When a vacuum-separated HfO$_{2}$ (011) slab containing 8 cation planes and constructed from the non-centrosymmetric orthorhombic structure (space group Pca2_1) (P ∥ c, 1 HF(ads) per face, 37 Å² cell) is calculated with r2SCAN+rVV10 (remark: not checked against measurements; it may have no barrier to the lower form; only metastable), the mean Bader charge of the cations in cation layer 1 from the face the polarization points toward is 2.62 e, the mean Bader charge of the cations in cation layer 2 from the face the polarization points toward is 2.66 e, the mean Bader charge of the cations in cation layer 3 from the face the polarization points toward is 2.65 e, the mean Bader charge of the cations in cation layer 4 from the face the polarization points toward is 2.66 e, the mean Bader charge of the cations in cation layer 5 from the face the polarization points toward is 2.66 e and the mean Bader charge of the cations in cation layer 6 from the face the polarization points toward is 2.66 e.
We ran LAK on r2SCAN geometries on an O atom (bonded to 2 In and 1 Zn; to 3 In and 1 Zn without the defect; 2.09 Å from the defect) at an O vacancy (charge +2; the missing O was bonded to 3 In and 1 Zn; nearest metals In at 2.1 Å, Zn at 2.5 Å, In at 2.6 Å, In at 2.6 Å and In at 3.5 Å) in In-Zn-O in the amorphous phase (In:Zn at. ratio 1:1) (remark: such values missed their lab check; a learned potential made the glass; includes a lasting rearrangement of the glass) and found that its ¹⁷O quadrupole coupling C_Q (eQV_zz/h) is 4.21 MHz.
We ran PBE0-D3(BJ)//ωB97X-D3(BJ) on gaseous WF3 (name: tungsten trifluoride) (remark: not checked against measurements) and found that its E(neutral) − E(anion) at the anion's equilibrium geometry is 1.19 eV.
We ran r2SCAN with half a core hole on an O atom (neighbours Ga at 1.85 Å (which has 4 O), Zn at 2.11 Å (4 O), Zn at 2.14 Å (4 O), In at 2.17 Å (6 O)) in amorphous-phase InGaZnO$_{4}$ (defect-free quenched configuration #2, spectral broadening 1 eV, measured ZnO peak used as the energy calibration standard) (remark: such values missed their lab check; a learned potential made the glass) and found that its O K-edge absorption threshold (taken at a cross-section of 0.25 Mb) is 532.61 eV, its E$_{centroid}$ (O K-edge XAS, 528–548 eV) is 538.50 eV, its location of the 1st of 3 maxima in the O K-edge absorption cross-section is 534.9 eV, its hν at the 2nd of 3 O K-edge absorption maxima is 536.1 eV and its oxygen K-edge NEXAFS peak position (3rd peak out of 3) is 537.8 eV.
We ran HSE06 ΔSCF on r2SCAN+rVV10 geometries on an N atom (in Cl3H3MoN2; bonded to H, N and Mo) of the adsorbed product of the step O-MoCl4* + N2H4 → O-MoCl3(NHNH2)* + HCl (earlier: MoCl5 binds at O-H and loses Cl as HCl) on α-cristobalite SiO$_{2}$ (101) with silanol number α$_{OH}$ = 4.9 nm⁻² (single silanols) (adsorption density 0.61 nm⁻²) (remark: not checked against measurements; the product may have lower forms) and found that its BE(N 1s) − BE(N 1s, N bonded to 2 H and N in N$_{2}$H$_{4}$ gas) is 0.05 eV.
When the gas-phase reaction InEt3 + H2O → InEt2(OH) + C2H6 is calculated with PBE0-D3(BJ) (remark: not checked against measurements; the barrier from the reactants' complex may be much higher), the ΔH‡ (298 K), one step, relative to separated reactants is 26.6 kJ mol⁻¹ and the ΔS$_{act}$ at 298 K, 1 bar (one step, reactants at infinite separation) is -154 J/(mol K).
We ran r2SCAN+SOC + Boltzmann transport with a constant mean free path on In$_{2}$Au$_{2}$Sr [Pnma] (r2SCAN cell and atomic positions, with c > a > b) (remark: the same calculation in r2SCAN missed its lab check) and found that its apparent carrier concentration from the magnitude of the mean Hall coefficient at 295 K is 16.8 ×10²² cm⁻³ and its Hall mobility μ$_{H}$ at 295 K per nanometer of mean free path is 0.163 cm² V⁻¹ s⁻¹.
When the reaction O-H* + HfCp2Cl2 → O-Hf(C5H5)2Cl* + HCl (HfCp2Cl2 = dichlorobis(cyclopentadienyl)hafnium) on amorphous WO$_{3}$ with 4.1 OH/nm² (model of the native oxide on W) (1.46 nm² periodic slab, gas held at 10 Pa) is calculated with transition-state theory on r2SCAN+rVV10 (remark: this method missed its lab check on sticking probabilities; a lower path may exist; a structure isn't fully relaxed; one patch of a glass that a learned potential made), the Arrhenius E$_{a}$ of the reaction from the adsorbed state at 250 °C is 0.51 eV, the log10(ν / s⁻¹) of the reaction out of the adsorbed state at 250 °C is 11.7, the lg(k/s⁻¹) for the reaction starting from the adsorbed state, 250 °C is 6.8, the log10 of the reverse rate constant in s⁻¹ at 250 °C is 8.1 and the log10 of the reaction probability per surface collision at 250 °C is -2.3.
We ran DFT (LDA) on zinc and zirconium co-doped zinc blende GaN, 25 at.% Zn and 25 at.% Zr on the cation sublattice (fully relaxed, single Ga$_{24}$Zn$_{12}$Zr$_{12}$N$_{48}$ SQS) (remark: not checked against measurements) and found that its unit-cell parameter a is 4.590 angstrom.
We ran r2SCAN+rVV10 on a cluster of 4 Ir atoms on the bare MgO(100) surface (most stable structure located, not reacted with the substrate) (remark: this method missed its lab check) and found that its energy released per atom when isolated adatoms aggregate into the cluster (positive if exothermic) is 2.26 eV, its energy required to detach a single atom from the cluster onto the bare surface as an isolated adatom is 3.13 eV, its E$_{f}$/atom, referenced to the bulk metal is 3.24 eV, its cohesive energy per atom of the adsorbed cluster, including its bonding to the surface, vs. free atoms (positive = bound) is 4.34 eV and its dissociation energy into adsorbed 2-atom and 2-atom clusters is 4.06 eV.
When interstitial Ru in As2Se3 [C2/m] is calculated with r2SCAN+rVV10 with HSE06 band edges (remark: a lower state may be missing; less sure for a partly filled d or f shell; a charge may not be stable; the guest may have taken a host atom's site; this method missed its lab check), the E(+3/+2) - E$_{VBM}$ is 0.05 eV and the E$_{CBM}$ - E(+3/+2) is 1.01 eV.
We ran HSE06-D3(BJ)//r2SCAN+rVV10 with a CCSD(T) cluster correction on the reaction Si-H* + SiH3(NSi2H6) → Si-NSi2H6* + SiH4 (ligand's swap with surface hydrogen) on H-terminated Si(100)-(2×1) with one H per dimer atom (1.18 nm² surface cell) (remark: not checked against measurements; the saddle covers only part of the step) and found that its ΔE‡ relative to the adsorbed reactants is 1.77 eV, its energy of the transition state with respect to the infinitely separated reactants is 1.19 eV, its reverse barrier height measured from the adsorbed product state is 1.68 eV and its overall activation energy (maximum energy increase from any state to any later state, including desorption) is 1.77 eV.